DFT results

Within CHGNet 0.3.0 (machine-learned potential), monoclinic Mn2Gd2O7 in No. 12 (remark: doubtful: it relaxed to a cell whose proportions differ from the given one's by over 8%) is found to have a lowest zone-centre optic mode frequency (negative when imaginary) of 68.37 cm^-1. NiAg2Cu3Sn6 in P3m1 was studied in PET-OMat-S (machine-learned potential), where its lowest zone-centre optic mode frequency (negative when imaginary) equals 37.40 cm^-1. Within optB88-vdW, trigonal SnHfSe4 in No. 164 (under biaxial strain of +2% in the (0001) plane) is found to have a lowest zone-centre optic mode frequency (negative when imaginary) of 17.23 cm^-1. tetragonal zinc cyanamide in No. 122 was studied in PBEsol, where its lowest zone-centre optic mode frequency (negative when imaginary) equals 54.56 cm^-1, its mean clamped-ion dielectric constant equals 3.675, its static refractive index n(0) averaged over directions equals 1.917 and its double refraction (n_e − n_o) equals 0.481.